First-principles data

Calculations on the reaction Hf(NMe2)4 → C8H23HfN4* + H* (by C-H scission; Hf(NMe2)4 = tetrakis(dimethylamido)hafnium) at a full inhibitor layer of phenylphosphonic acid (bound by PhPO3H2 → PC6H6O3* + ½ H2; 2.0 per nm²), less one molecule per cell, on clean W(110) (1.48 nm² supercell, gas pressure 10 Pa) with transition-state theory on optB88-vdW//r²SCAN+rVV10 (remark: not checked against measurements; assumes that the H is carried off; with estimated vibrations) yield a log10 of the net turnover frequency in s⁻¹ at 150 °C, neglecting competing reactions of 4.1, a log10 of the net turnover frequency in s⁻¹ at 250 °C, neglecting competing reactions of 4.1 and a log10 of the net turnover frequency in s⁻¹ at 350 °C, neglecting competing reactions of 4.0.
With transition-state theory on rev-vdW-DF2//r²SCAN+rVV10, we obtain for the reaction Ru(EtCp)2 → C14H17Ru* + H* (by C-H scission, and then H2O leaves to the gas; Ru(EtCp)2 = bis(ethylcyclopentadienyl)ruthenium) at a full inhibitor layer of 3-hexyne (bound by hexyne + H* → C6H11*; 2.8 per nm²) on native oxide of Co metal (wurtzite CoO(0001) model, 5.7 bridging OH groups per nm²) (1.40 nm² supercell, gas pressure 10 Pa) (remark: not checked against measurements; from a constrained structure, not a true saddle; the highest top is that of the by-product's leaving; the true top may be higher; this method nearly closes the oxide's gap; with estimated vibrations) a log10 of the net turnover frequency in s⁻¹ at 150 °C, neglecting competing reactions of -26.0, a log10 of the net turnover frequency in s⁻¹ at 250 °C, neglecting competing reactions of -21.3 and a log10 of the net turnover frequency in s⁻¹ at 350 °C, neglecting competing reactions of -18.0.
Calculations on the reaction O-H* + Hf(NMe2)4 → O-Hf(NMe2)3* + HNMe2 (Hf(NMe2)4 = tetrakis(dimethylamido)hafnium) at a full inhibitor layer of (dimethylamino)dimethyl(3,3,3-trifluoropropyl)silane (bound by SiMe2(C2H4CF3)(NMe2) + H* → SiC5H10F3* + C2H7N; 1.7 per nm²), less one molecule per cell, on amorphous HfO2 surface with an OH density of 6.7 nm⁻² (1.19 nm² supercell, gas pressure 10 Pa) with transition-state theory on HSE06-D3(BJ)//r²SCAN+rVV10 (remark: not checked against measurements; from a constrained structure, not a true saddle; one patch of a glass that a learned potential made; the true top may be higher; with estimated vibrations) yield a log10 of the net turnover frequency in s⁻¹ at 150 °C, neglecting competing reactions of 4.1, a log10 of the net turnover frequency in s⁻¹ at 250 °C, neglecting competing reactions of 4.0 and a log10 of the net turnover frequency in s⁻¹ at 350 °C, neglecting competing reactions of 2.6.
With transition-state theory on r²SCAN+rVV10, we obtain for the reaction [C4H10Si]H* + Ru(EtCp)2 → [C4H10Si]Ru(EtCp)* + EtCpH (Ru(EtCp)2 = bis(ethylcyclopentadienyl)ruthenium) at a full inhibitor layer of butylsilane (bound by SiH3(nBu) → SiC4H11* + ½ H2; 5.6 per nm²), less one molecule per cell, on TiN(100) (clean surface) (1.78 nm² supercell, gas pressure 10 Pa) (remark: not checked against measurements; from a constrained structure, not a true saddle; other bonds change too; the final products' energy is unknown; with estimated vibrations) a log10 of the net turnover frequency in s⁻¹ at 150 °C, neglecting competing reactions of -60.7, a log10 of the net turnover frequency in s⁻¹ at 250 °C, neglecting competing reactions of -49.3 and a log10 of the net turnover frequency in s⁻¹ at 350 °C, neglecting competing reactions of -41.5.
Calculations on the reaction MoO2(acac)2 → C10H13MoO6* + H* (by C-H scission, on the surface's metal atoms; MoO2(acac)2 = bis(acetylacetonato)dioxomolybdenum) on bare cubic TaN(100), distorted (1.54 nm² supercell, gas pressure 10 Pa) with transition-state theory on rev-vdW-DF2//r²SCAN+rVV10 (remark: this method missed its lab check on sticking probabilities; a structure isn't fully relaxed; assumes that the H is carried off; crowded by its periodic images; its electronic state is in doubt; other bonds change too; the adsorbed molecule has a nearly broken bond; the ideal slab's distortion is peculiar to this cell) yield a log10 of the net turnover frequency in s⁻¹ at 150 °C, neglecting competing reactions of 4.2, a log10 of the net turnover frequency in s⁻¹ at 250 °C, neglecting competing reactions of 4.1, a log10 of the net turnover frequency in s⁻¹ at 350 °C, neglecting competing reactions of 4.1 and a log10 of the net turnover frequency in s⁻¹ at 450 °C, neglecting competing reactions of 4.0.
Calculations on the reaction [C2H5O]* + Ru(PhEt)(Et-chd) → [C2H5O]Ru(PhEt)* + Et-chd (Ru(PhEt)(Et-chd) = (1-ethyl-1,4-cyclohexadiene)(ethylbenzene)ruthenium) at a full inhibitor layer of ethanol (bound by EtOH → C2H5O* + ½ H2; 5.7 per nm²), less one molecule per cell, on clean Ru(0001) (1.57 nm² supercell, gas pressure 10 Pa) with transition-state theory on optB88-vdW//r²SCAN+rVV10 (remark: not checked against measurements; a spectator ligand has slipped on or left its metal; from a constrained structure, not a true saddle; the true top may be higher; with estimated vibrations) yield a log10 of the net turnover frequency in s⁻¹ at 350 °C, neglecting competing reactions of -19.3.
With transition-state theory on rev-vdW-DF2//r²SCAN+rVV10, we obtain for the reaction N-H* + Ru(PhEt)(Et-chd) → N-Ru(Et-chd)(PhEt·H)* (Ru(PhEt)(Et-chd) = (1-ethyl-1,4-cyclohexadiene)(ethylbenzene)ruthenium) on amorphous Si3N4 with 4.3 × 10¹⁴ F/cm² and 4.3 × 10¹⁴ NH/cm² (1.16 nm² supercell, gas pressure 10 Pa) (remark: this method missed its lab check on sticking probabilities; a higher saddle may lie on the way; a lower path may exist; crowded by its periodic images; its edge-sharing tetrahedra may be unusually reactive; one patch of a glass that a learned potential made; the product can fall back, so it assumes a further step that takes 1 s; the slab has a lower form; with estimated vibrations) a log10 of the net turnover frequency in s⁻¹ at 150 °C, neglecting competing reactions of -17.9, a log10 of the net turnover frequency in s⁻¹ at 250 °C, neglecting competing reactions of -17.4, a log10 of the net turnover frequency in s⁻¹ at 350 °C, neglecting competing reactions of -17.1 and a log10 of the net turnover frequency in s⁻¹ at 450 °C, neglecting competing reactions of -16.9.
With transition-state theory on rev-vdW-DF2//r²SCAN+rVV10, we obtain for the reaction Ru(dmbd)(CO)2* + H2 → RuH(CO)2(dmbd·H)* (and then RuC8H12O2 leaves to the gas) on Si(100)-(2×1), with one H on each dimer atom, carrying the product of Ru(dmbd)(CO)3 → Ru(dmbd)(CO)2* + CO (1.18 nm² supercell, gas pressure 10 Pa) (remark: not checked against measurements; an approximate top, which may be no true saddle; an upper limit) a log10 of the net turnover frequency in s⁻¹ at 150 °C, neglecting competing reactions of -9.5, a log10 of the net turnover frequency in s⁻¹ at 250 °C, neglecting competing reactions of -6.7, a log10 of the net turnover frequency in s⁻¹ at 350 °C, neglecting competing reactions of -4.8 and a log10 of the net turnover frequency in s⁻¹ at 450 °C, neglecting competing reactions of -3.4.
Calculations on the reaction [C4H9S]* + MoCl5 → Cl* + [C4H9S]MoCl4* at a full inhibitor layer of butanethiol (bound by BuSH → C4H9S* + ½ H2; 5.0 per nm²), less one molecule per cell, on (110)-oriented Mo with a (2×1) superstructure of O in threefold hollows (one O per two surface Mo atoms) (1.82 nm² supercell, gas pressure 10 Pa) with transition-state theory on r²SCAN+rVV10 (remark: not checked against measurements; each molecule is taken to wait as the bound ion; from a constrained structure, not a true saddle; the adsorbed precursor is ionized, so this holds only at about one per cell; the product can fall back, so it assumes a further step that takes 1 s; the reference layer relaxed to a lower form; the top may be a constrained point on the way into the layer; with estimated vibrations) yield a log10 of the net turnover frequency in s⁻¹ at 250 °C, neglecting competing reactions of -0.4, a log10 of the net turnover frequency in s⁻¹ at 400 °C, neglecting competing reactions of -1.8 and a log10 of the net turnover frequency in s⁻¹ at 550 °C, neglecting competing reactions of -4.0.
With transition-state theory on optB88-vdW//r²SCAN+rVV10, we obtain for the reaction O-[C3H9Si]* + NiCp2 → O-Ni(C5H5)* + [C3H9Si]C5H5 (NiCp2 = bis(cyclopentadienyl)nickel) at a full inhibitor layer of (dimethylamino)trimethylsilane (bound by SiMe3(NMe2) + H* → SiC3H9* + C2H7N; 0.7 per nm²) on methylated a-SiO2 (SiOCH model) with 2.8 Si-CH3 and 1.4 OH per nm² (1.45 nm² supercell, gas pressure 10 Pa) (remark: not checked against measurements; an unconfirmed saddle; its electronic state is in doubt; one patch of a glass that a learned potential made; the separated products may be too high; the slab may have a lower form; with estimated vibrations) a log10 of the net turnover frequency in s⁻¹ at 150 °C, neglecting competing reactions of -24.0, a log10 of the net turnover frequency in s⁻¹ at 250 °C, neglecting competing reactions of -19.4 and a log10 of the net turnover frequency in s⁻¹ at 350 °C, neglecting competing reactions of -16.3.
With transition-state theory on rev-vdW-DF2//r²SCAN+rVV10, we obtain for the reaction SiH3Cl → SiH3* + Cl* (opening one of the surface's Si-Ge bonds) on Si0.5Ge0.5(100)-(2×1) with the dangling bond of each dimer atom saturated by one Cl (1.22 nm² supercell, gas pressure 10 Pa) (remark: this method missed its lab check on sticking probabilities; a lower path may exist; one random arrangement of the alloy; the product can fall back, so it assumes a further step that takes 1 s; with estimated vibrations) a log10 of the net turnover frequency in s⁻¹ at 150 °C, neglecting competing reactions of -26.0, a log10 of the net turnover frequency in s⁻¹ at 250 °C, neglecting competing reactions of -23.5, a log10 of the net turnover frequency in s⁻¹ at 350 °C, neglecting competing reactions of -21.8 and a log10 of the net turnover frequency in s⁻¹ at 450 °C, neglecting competing reactions of -20.5.
Calculations on the reaction Mo(NtBu)2(NMe2)* + H2 → MoH(NtBu)(NHtBu)(NMe2)* on amorphous MoO3 with 4.1 OH per nm² (a model of molybdenum's native oxide), carrying the product of O-H* + Mo(NtBu)2(NMe2)2 → O-Mo(NtBu)2(NMe2)* + HNMe2 (1.46 nm² cell, gas at 10 Pa) with transition-state theory on rev-vdW-DF2//r²SCAN+rVV10 (remark: not checked against measurements; from a constrained structure, not a true saddle; one patch of a glass that a learned potential made; the product can fall back, so it assumes a further step that takes 1 s; with estimated vibrations) yield a log10 of the net turnover frequency in s⁻¹ at 150 °C, neglecting competing reactions of -10.4, a log10 of the net turnover frequency in s⁻¹ at 250 °C, neglecting competing reactions of -8.2, a log10 of the net turnover frequency in s⁻¹ at 350 °C, neglecting competing reactions of -8.4 and a log10 of the net turnover frequency in s⁻¹ at 450 °C, neglecting competing reactions of -8.6.
With transition-state theory on rev-vdW-DF2//r²SCAN+rVV10, we obtain for the reaction O-H* + HfCp(OMe)3 → O-Hf(C5H5)(OMe)2* + MeOH (HfCp(OMe)3 = (cyclopentadienyl)trimethoxohafnium) on disordered RuO2 layer on Ru(0001), with 3.8 OH per nm² (a model of ruthenium's native oxide) (1.57 nm² supercell, gas pressure 10 Pa) (remark: this method missed its lab check on sticking probabilities; a by-product's leaving isn't counted; a structure isn't fully relaxed; assumes that the by-product leaves before the product settles; includes a change of the surface's moments; includes a rearrangement of the surface; its electronic state is in doubt; no saddle was found; one patch of a glass that a learned potential made; the path is probably at a poor site; with estimated vibrations) a log10 of the net turnover frequency in s⁻¹ at 150 °C, neglecting competing reactions of -0.4, a log10 of the net turnover frequency in s⁻¹ at 250 °C, neglecting competing reactions of 2.0, a log10 of the net turnover frequency in s⁻¹ at 350 °C, neglecting competing reactions of 1.4 and a log10 of the net turnover frequency in s⁻¹ at 450 °C, neglecting competing reactions of 0.9.
Calculations on the reaction [C2H3O2]* + Ru(PhEt)(Et-chd) → [C2H3O2]Ru(PhEt)* + Et-chd (Ru(PhEt)(Et-chd) = (1-ethyl-1,4-cyclohexadiene)(ethylbenzene)ruthenium) at a full inhibitor layer of acetic acid (bound by AcOH → C2H3O2* + ½ H2; 6.7 per nm²), less one molecule per cell, on clean Cu(111) (1.48 nm² supercell, gas pressure 10 Pa) with transition-state theory on optB88-vdW//r²SCAN+rVV10 (remark: not checked against measurements; from a constrained structure, not a true saddle; the products lie above the transition state; with estimated vibrations) yield a log10 of the net turnover frequency in s⁻¹ at 150 °C, neglecting competing reactions of -13.1, a log10 of the net turnover frequency in s⁻¹ at 250 °C, neglecting competing reactions of -9.7 and a log10 of the net turnover frequency in s⁻¹ at 350 °C, neglecting competing reactions of -7.5.
With transition-state theory on HSE06-D3(BJ)//r²SCAN+rVV10, we obtain for the reaction O-[C6H12BO2]* + MoO2Cl2 → O-MoO2Cl* + [C6H12BO2]Cl at a full inhibitor layer of pinacolborane (bound by HBpin + H* → BC6H12O2* + H2; 2.7 per nm²) on amorphous Al2O3 surface with an OH density of 7.2 nm⁻² (1.11 nm² supercell, gas pressure 10 Pa) (remark: not checked against measurements; an unconfirmed saddle; one patch of a glass that a learned potential made; the slab has a lower form; with estimated vibrations) a log10 of the net turnover frequency in s⁻¹ at 250 °C, neglecting competing reactions of -3.5, a log10 of the net turnover frequency in s⁻¹ at 400 °C, neglecting competing reactions of -3.0 and a log10 of the net turnover frequency in s⁻¹ at 550 °C, neglecting competing reactions of -2.6.
Calculations on the reaction Ru(chd)(cymene·H)* + H2 → Ru(cymene·H)(H2)* + chd on amorphous WO3 with 4.1 OH per nm² (a model of tungsten's native oxide), carrying the product of O-H* + Ru(cymene)(chd) → O-Ru(chd)(cymene·H)* (1.46 nm² supercell, gas pressure 10 Pa) with transition-state theory on HSE06-D3(BJ)//r²SCAN+rVV10 (remark: not checked against measurements; a higher saddle may lie on the way; a lower path may exist; an unconfirmed saddle; from a constrained structure, not a true saddle; one patch of a glass that a learned potential made; with estimated vibrations) yield a log10 of the net turnover frequency in s⁻¹ at 150 °C, neglecting competing reactions of -8.1, a log10 of the net turnover frequency in s⁻¹ at 250 °C, neglecting competing reactions of -5.8, a log10 of the net turnover frequency in s⁻¹ at 350 °C, neglecting competing reactions of -4.2 and a log10 of the net turnover frequency in s⁻¹ at 450 °C, neglecting competing reactions of -3.0.
Calculations on the reaction O-H* + Ru(EtCp)2 → O-Ru(EtCp)* + EtCpH (Ru(EtCp)2 = bis(ethylcyclopentadienyl)ruthenium) at a full inhibitor layer of butanethiol (bound by BuSH + OH* → C4H9S* + H2O; 5.8 per nm²) on hydroxylated (0001) face of hexagonal La2O3 at an areal OH density of 10.0 nm⁻² (1.20 nm² supercell, gas pressure 10 Pa) with transition-state theory on r²SCAN+rVV10 (remark: not checked against measurements; crowded by its periodic images; from a constrained structure, not a true saddle; the final products' energy is unknown; the slab has a lower form; the surface has many forms, and lower ones may exist; with estimated vibrations) yield a log10 of the net turnover frequency in s⁻¹ at 150 °C, neglecting competing reactions of -144.5, a log10 of the net turnover frequency in s⁻¹ at 250 °C, neglecting competing reactions of -117.2 and a log10 of the net turnover frequency in s⁻¹ at 350 °C, neglecting competing reactions of -98.6.
With transition-state theory on ωB97M-V//r²SCAN+rVV10, we obtain for the reaction O-H* + MoO2(acac)2 → O-MoO2(acac)* + Hacac (MoO2(acac)2 = bis(acetylacetonato)dioxomolybdenum) on hydroxylated monoclinic ZrO2 (-111) surface with a bridging OH density of 4.5 nm⁻² (1.33 nm² supercell, gas pressure 10 Pa) (remark: r2SCAN+rVV10 missed its lab check on sticking probabilities; includes a rearrangement of the surface; with estimated vibrations) a log10 of the net turnover frequency in s⁻¹ at 150 °C, neglecting competing reactions of 3.0, a log10 of the net turnover frequency in s⁻¹ at 250 °C, neglecting competing reactions of 4.1, a log10 of the net turnover frequency in s⁻¹ at 350 °C, neglecting competing reactions of 4.1 and a log10 of the net turnover frequency in s⁻¹ at 450 °C, neglecting competing reactions of 3.9.
With transition-state theory on HSE06-D3(BJ)//r²SCAN+rVV10, we obtain for the reaction O-H* + Ru(cymene)(chd) → O-Ru(chd)(cymene·H)* (Ru(cymene)(chd) = (1,3-cyclohexadiene)(p-cymene)ruthenium) on amorphous Ta2O5 surface with an OH density of 4.7 nm⁻² (1.27 nm² supercell, gas pressure 10 Pa) (remark: r2SCAN+rVV10 missed its lab check on sticking probabilities; a lower path may exist; one patch of a glass that a learned potential made; the product can fall back, so it assumes a further step that takes 1 s; the slab has a lower form; with estimated vibrations) a log10 of the net turnover frequency in s⁻¹ at 150 °C, neglecting competing reactions of -16.3, a log10 of the net turnover frequency in s⁻¹ at 250 °C, neglecting competing reactions of -13.7, a log10 of the net turnover frequency in s⁻¹ at 350 °C, neglecting competing reactions of -13.8 and a log10 of the net turnover frequency in s⁻¹ at 450 °C, neglecting competing reactions of -14.2.
Calculations on the reaction Ge-H* + Hf(NMe2)4 → Ge-Hf(NMe2)3* + HNMe2 (Hf(NMe2)4 = tetrakis(dimethylamido)hafnium) on H-terminated Ge(100)-(2×1), one H per surface dimer atom (1.28 nm² supercell, gas pressure 10 Pa) with transition-state theory on optB88-vdW//r²SCAN+rVV10 (remark: r2SCAN+rVV10 missed its lab check on sticking probabilities) yield a log10 of the net turnover frequency in s⁻¹ at 150 °C, neglecting competing reactions of 3.6, a log10 of the net turnover frequency in s⁻¹ at 250 °C, neglecting competing reactions of 2.5, a log10 of the net turnover frequency in s⁻¹ at 350 °C, neglecting competing reactions of 1.7 and a log10 of the net turnover frequency in s⁻¹ at 450 °C, neglecting competing reactions of 1.2.